the reaction IrCl3* + AlH2* → AlH2Cl* + IrCl2* on Ir(111) by rev-vdW-DF2 (remark: this method missed its lab check; a bond is so stretched that an adsorbate may be little more than its pieces; no saddle, as the path falls straight to the products) → energy of the proposed path's top above the separately adsorbed reactants 0.27 eV